Simulation summary

crystal	symmetry	method	calculated VBM–CBM gap [eV]
Au2Cu3	I4/mmm	HSE06	0.00